First-principles data

r²SCAN run on GaN (space group P63mc) doped with 1.2×10²¹ cm⁻³ Si (2.78% of the Ga sublattice), periodic dopants in the neutral charge state, lattice vectors of the r2SCAN-relaxed undoped host, spin-orbit effects omitted (remark: the same calculation in HSE06 missed its lab check) finished: calculated energy gap change due to doping, between the band edges of host character = -0.018 eV
r²SCAN run on 4H-SiC (P63mc) with Bi on 2.08% of the Si sites (1.0×10²¹ cm⁻³), periodic array of neutral dopants, site beside 4 C (quasi-cubic), at the undoped r2SCAN lattice, site symmetry 3m, no spin-orbit coupling (remark: not checked against measurements; another form is close in energy, and other methods may prefer it; its carriers are neither clearly free nor bound) finished: calculated energy gap change due to doping, between the band edges of host character = -0.070 eV
r²SCAN run on Bi-doped InAs (F-43m, 5.6×10²⁰ cm⁻³, 3.12% of As sites substituted), neutral dopants in a periodic supercell, lattice constants fixed at the undoped r2SCAN+rVV10 values, without SOC (remark: the same calculation in HSE06 missed its lab check) finished: calculated energy gap change due to doping, between the band edges of host character = -0.043 eV
LAK on r²SCAN+rVV10 geometries run on 2H-MoSe2 (space group P63/mmc) with V replacing 3.12% of the Mo atoms (5.0×10²⁰ cm⁻³), bulk layered host at its undoped r2SCAN+rVV10 lattice constants, regularly spaced neutral dopants, without spin-orbit effects (remark: the same calculation in HSE06 missed its lab check) finished: calculated energy gap change due to doping, between the band edges of host character = -0.040 eV
TASK on r²SCAN geometries run on Pb-substituted Ge (Fd-3m, dopant site fraction 3.12%, dopant density 1.4×10²¹ cm⁻³), periodic arrangement of neutral dopant atoms, undoped bulk r2SCAN cell dimensions, without spin-orbit coupling, E_CBM evaluated at L (remark: the same calculation in HSE06 missed its lab check; other states lie between the host-like edges; the band edge that is followed isn't the host's outermost in this method) finished: calculated energy gap change due to doping, between the band edges of host character = -0.094 eV
r²SCAN run on 3C-SiC (F-43m) with Sb on 3.12% of the C sites (1.5×10²¹ cm⁻³), periodic array of neutral dopants, at the undoped r2SCAN lattice, no spin-orbit coupling (remark: the same calculation in HSE06 missed its lab check) finished: calculated energy gap change due to doping, between the band edges of host character = -0.519 eV
TASK on r²SCAN+rVV10 geometries run on 2H-MoSe2 (space group P63/mmc) with As replacing 1% of the Se atoms (3.2×10²⁰ cm⁻³), bulk layered host at its undoped r2SCAN+rVV10 lattice constants, regularly spaced neutral dopants, without spin-orbit effects (remark: the same calculation in HSE06 missed its lab check) finished: calculated energy gap change due to doping, between the band edges of host character = -0.033 eV
TASK on r²SCAN geometries run on silicon (space group Fd-3m) substitutionally doped with arsenic to 2.3×10²⁰ atoms/cm³ (0.463 atomic percent), periodic dopants in the neutral charge state, lattice vectors of the r2SCAN-relaxed undoped host, spin-orbit effects omitted (remark: the same calculation in HSE06 missed its lab check) finished: calculated energy gap change due to doping, between the band edges of host character = -0.014 eV
LAK on r²SCAN+rVV10 geometries run on 2H-MoS2 (space group P63/mmc) with Nb replacing 4.17% of the Mo atoms (7.7×10²⁰ cm⁻³), bulk layered host at its undoped r2SCAN+rVV10 lattice constants, regularly spaced neutral dopants, without spin-orbit effects (remark: the same calculation in HSE06 missed its lab check) finished: calculated energy gap change due to doping, between the band edges of host character = -0.047 eV
HSE06 on r²SCAN geometries run on S-doped GaAs (F-43m, 8.1×10²⁰ cm⁻³, 3.7% of As sites substituted), periodic dopants in the neutral charge state, lattice vectors of the r2SCAN-relaxed undoped host, spin-orbit effects omitted (remark: this method missed its lab check) finished: calculated energy gap change due to doping, between the band edges of host character = -0.216 eV
TASK on r²SCAN geometries run on Si3Ge (P-4m2) with In on 1.56% of the Ge sites (1.9×10²⁰ cm⁻³), ordered alloy, periodic array of neutral dopants, at the undoped r2SCAN lattice, no spin-orbit coupling (remark: the same calculation in HSE06 missed its lab check) finished: calculated energy gap change due to doping, between the band edges of host character = -0.063 eV
TASK on r²SCAN geometries run on SiGe (F-43m) with Ga on 0.926% of the Ge sites (2.2×10²⁰ cm⁻³), ordered alloy, periodic array of neutral dopants, at the undoped r2SCAN lattice, no spin-orbit coupling (remark: the same calculation in HSE06 missed its lab check) finished: calculated energy gap change due to doping, between the band edges of host character = -0.026 eV